DFT results

r2SCAN meta-GGA run on In₂BF₅ (C2/m) finished: magnetic moment = 0.00 μB/atom
DFT-LDA run on AuPdCs₂Cl₅ (P4/mmm) finished: magnetic moment = 0.00 μB/atom
optB86b-vdW run on CuSr₂O₂Br (R-3m) finished: magnetic moment = 0.00 μB/atom
r2SCAN meta-GGA run on ordered Ba₀.₅Sr₀.₅ThO₃ (Pmc2₁) finished: magnetic moment = 0.00 μB/atom
r2SCAN meta-GGA run on Sn₄InLi₂ (P4/mbm) finished: magnetic moment = 0.00 μB/atom
r²SCAN+rVV10 run on ZnLi₂I₄ (I-4) finished: magnetic moment = 0.00 μB/atom
r2SCAN meta-GGA run on RhNaKH₅ (Pmm2) finished: magnetic moment = 0.00 μB/atom
DFT (PBEsol) run on MgAgLuS₃ (R3m) finished: magnetic moment = 0.00 μB/atom
r²SCAN+rVV10 run on RbIBr₂ (I4/mcm) finished: magnetic moment = 0.00 μB/atom
r2SCAN meta-GGA run on Cu₂PdNiSr₄ (Pmma) finished: magnetic moment = 0.00 μB/atom
r2SCAN meta-GGA run on Rb3NaV2O7 (C2/m) finished: magnetic moment = 0.00 μB/atom
r2SCAN meta-GGA run on Zn₄Cu₂PdYb₂ (C2/m) finished: magnetic moment = 0.00 μB/atom
HSE06 hybrid DFT run on Al₂InN₃ (Cmc2₁) finished: magnetic moment = 0.00 μB/atom
r2SCAN meta-GGA run on Al₃B₄ (Immm) finished: magnetic moment = 0.00 μB/atom
r2SCAN meta-GGA run on ReZrNaH₆ (R3m) finished: magnetic moment = 0.00 μB/atom
r2SCAN meta-GGA run on LiNbSi2O7·3H2O (P1) finished: magnetic moment = 0.00 μB/atom
r²SCAN+rVV10 run on NaAsF₆ (Pn-3) finished: magnetic moment = 0.00 μB/atom
DFT (PBEsol) run on La₂CF (P-3m1) finished: magnetic moment = 0.00 μB/atom
r2SCAN meta-GGA run on ScF3 (P4/mbm) finished: magnetic moment = 0.00 μB/atom
DFT (PBEsol) run on Pt₂CaB₂ (C2/m) finished: magnetic moment = 0.00 μB/atom
r2SCAN meta-GGA run on Ba3Sr2Ge3 (Fmmm) finished: magnetic moment = 0.00 μB/atom
HSE06+D3 run on SnPtS₃ (Pnma) finished: magnetic moment = 0.00 μB/atom
DFT (PBEsol) run on PdBaC₃ (P6/mmm) finished: magnetic moment = 0.00 μB/atom
r2SCAN meta-GGA run on Ta5SnH4 (P-4m2) finished: magnetic moment = 0.00 μB/atom